{"formula": "K2HfTe2Br", "sg": "#164", "xc": "r²SCAN+rVV10", "energy width of the hyperbolic regime [eV]": 0.72, "metric chroma (C*)": 9, "perceptual lightness L*": 52, "color coordinate a*": 3, "CIELAB yellow-blue coordinate b*": 9, "lowest principal plasma energy [eV]": 0.16}
{"formula": "Zr2SiAsSe2", "sg": "#115", "xc": "DFT (r2SCAN)", "energy width of the hyperbolic regime [eV]": 0.08, "metric chroma (C*)": 2, "perceptual lightness L*": 71, "color coordinate a*": 0.00, "CIELAB yellow-blue coordinate b*": -2, "lowest principal plasma energy [eV]": 1.60}
{"formula": "CsCl-type HfCo", "xc": "r²SCAN+rVV10", "energy width of the hyperbolic regime [eV]": 0.00, "metric chroma (C*)": 6, "perceptual lightness L*": 71, "color coordinate a*": 1, "CIELAB yellow-blue coordinate b*": -6, "lowest principal plasma energy [eV]": 4.80}
{"formula": "Al2Zr5N8", "sg": "#164", "xc": "DFT (r2SCAN)", "energy width of the hyperbolic regime [eV]": 0.69, "metric chroma (C*)": 20, "perceptual lightness L*": 60, "color coordinate a*": 12, "CIELAB yellow-blue coordinate b*": 16, "lowest principal plasma energy [eV]": 0.11}
{"formula": "Ti2Ge3Si", "sg": "Pmma", "xc": "DFT (r2SCAN)", "energy width of the hyperbolic regime [eV]": 0.00, "metric chroma (C*)": 1, "perceptual lightness L*": 77, "color coordinate a*": 1, "CIELAB yellow-blue coordinate b*": -1, "lowest principal plasma energy [eV]": 1.89}
{"formula": "Mg4HgSiB4", "sg": "P-6m2", "xc": "DFT (r2SCAN)", "energy width of the hyperbolic regime [eV]": 0.12, "metric chroma (C*)": 6, "perceptual lightness L*": 84, "color coordinate a*": 4, "CIELAB yellow-blue coordinate b*": 5, "lowest principal plasma energy [eV]": 2.95}
{"formula": "PtAlO2", "sg": "R-3m", "xc": "DFT (r2SCAN)", "energy width of the hyperbolic regime [eV]": 1.48, "metric chroma (C*)": 8, "perceptual lightness L*": 62, "color coordinate a*": 8, "CIELAB yellow-blue coordinate b*": -1, "lowest principal plasma energy [eV]": 0.49}
{"formula": "Sr5Sm2Rh", "sg": "R-3m", "xc": "DFT (r2SCAN)", "energy width of the hyperbolic regime [eV]": 0.00, "metric chroma (C*)": 7, "perceptual lightness L*": 77, "color coordinate a*": -2, "CIELAB yellow-blue coordinate b*": 7, "lowest principal plasma energy [eV]": 1.77}
{"formula": "MgIrB", "sg": "#180", "xc": "DFT (r2SCAN)", "energy width of the hyperbolic regime [eV]": 0.00, "metric chroma (C*)": 1, "perceptual lightness L*": 74, "color coordinate a*": 1, "CIELAB yellow-blue coordinate b*": 0.0, "lowest principal plasma energy [eV]": 2.06}
{"formula": "Sc8Sb2TeSeI8", "sg": "P2/m", "xc": "DFT (r2SCAN)", "energy width of the hyperbolic regime [eV]": 0.63, "metric chroma (C*)": 13, "perceptual lightness L*": 47, "color coordinate a*": 12, "CIELAB yellow-blue coordinate b*": -5, "lowest principal plasma energy [eV]": 0.04}
{"formula": "Nb4SiSb2", "sg": "#140", "xc": "DFT (r2SCAN)", "energy width of the hyperbolic regime [eV]": 0.00, "metric chroma (C*)": 4, "perceptual lightness L*": 78, "color coordinate a*": -2, "CIELAB yellow-blue coordinate b*": 4, "lowest principal plasma energy [eV]": 2.66}
{"formula": "YZrN2", "sg": "#194", "xc": "r²SCAN+rVV10", "energy width of the hyperbolic regime [eV]": 0.01, "metric chroma (C*)": 9, "perceptual lightness L*": 64, "color coordinate a*": -5, "CIELAB yellow-blue coordinate b*": -7, "lowest principal plasma energy [eV]": 1.78}